Computed values

Within r2SCAN+rVV10, monoclinic Hf₀.₅Zr₀.₅O₂ (P21/c) alloyed with Y and P at 6.25% and 6.25% of the metal sites, respectively (fully relaxed, single Hf₁₄Zr₁₄Y₂P₂O₆₄ SQS) is found to have an ECN(Y) of 6.0, an average bond length lav of Y of 2.234 Å, an ECN(Hf) of 6.4, an average bond length lav of Hf of 2.114 Å, an ECN(Zr) of 6.5 and an average bond length lav of Zr of 2.135 Å.